Simulation summary

DFT (r2SCAN) gives Ce3NpO8 [R-3m] a distance to the convex hull of 1 meV atom⁻¹, an atomization energy per atom of 6.96 eV/atom, a density of 8.13 g/cm^3 and a formation enthalpy with spin-orbit coupling of -3.719 eV/atom.